Simulation summary

Crystal & Space group & Theory & Remark & Result \\
\hline
Cs2RbTaS2Se2 & Fmm2, orthorhombic & MACE-MPA-0 (machine-learned potential) & - & maximum phonon frequency at Γ (simulation cell) 404.8 cm⁻¹; mixing enthalpy with respect to Fmm2 Rb3TaS2Se2 and Fmm2 Cs3TaS2Se2 6.141 meV atom⁻¹ \\
Ge2Sn4S4TeSe & Cm, monoclinic & PET-MAD-S 1.6 (machine-learned potential) & - & maximum phonon frequency at Γ (simulation cell) 248.4 cm⁻¹ \\
ordered K0.5Rb1.5CuAuCl2Br4 & P-4m2, tetragonal & MACE-MPA-0+D3(BJ) (machine-learned potential) & - & maximum phonon frequency at Γ (simulation cell) 365.6 cm⁻¹ \\
Ti2CoNi & Amm2, orthorhombic & EAM (force field) & doubtful: it relaxed to a cell whose proportions differ from the given one's by over 8% & maximum phonon frequency at Γ (simulation cell) 328.6 cm⁻¹ \\
ordered Cs0.5K0.5IO3 & Pm, monoclinic & SevenNet-0 (machine-learned potential) & - & maximum phonon frequency at Γ (simulation cell) 779.9 cm⁻¹ \\
Mn2Co3NiAu2N & Fmm2 & SevenNet-l3i5 (machine-learned potential) & - & maximum phonon frequency at Γ (simulation cell) 720.8 cm⁻¹; mixing enthalpy with respect to I4/mmm Mn2Ni4Au2N and I4/mmm Mn2Co4Au2N 8.822 meV atom⁻¹ \\
FeMn4CoPt4 & Amm2, orthorhombic & PET-OMat-S (machine-learned potential) & - & maximum phonon frequency at Γ (simulation cell) 268.6 cm⁻¹; mixing enthalpy with respect to Amm2 FeCo5Pt4 and Amm2 FeMn5Pt4 -10.76 meV atom⁻¹ \\
ordered Sn0.5GeSi1.5N4 & Cc, monoclinic & r²SCAN & - & maximum phonon frequency at Γ (simulation cell) 1026 cm⁻¹; mixing enthalpy with respect to Cc Ge3Si3N8 and Cc Sn3Si3N8 3.110 meV atom⁻¹ \\
HfNbC & Cm & PET-OMat-S (machine-learned potential) & - & maximum phonon frequency at Γ (simulation cell) 623.1 cm⁻¹ \\
Ta3WAl12 & Immm, orthorhombic & EAM (force field) & - & maximum phonon frequency at Γ (simulation cell) 322.5 cm⁻¹; mixing enthalpy with respect to I4/mmm TaAl3 and I4/mmm WAl3 -0.610 meV atom⁻¹ \\
Ta4Ag7PdCu4 & I4mm, tetragonal & EAM (force field) & doubtful: it relaxed to a cell whose proportions differ from the given one's by over 8% & maximum phonon frequency at Γ (simulation cell) 210.4 cm⁻¹; mixing enthalpy with respect to P4/mmm TaAg2Cu and P4/mmm TaPd2Cu 4.523 meV atom⁻¹ \\
Rb2SnBr2Cl4 & I4/mmm & r2SCAN+D3(BJ)-ATM & - & maximum phonon frequency at Γ (simulation cell) 300.9 cm⁻¹; mixing enthalpy with respect to Fm-3m Rb2SnBr6 and Fm-3m Rb2SnCl6 4.509 meV atom⁻¹ \\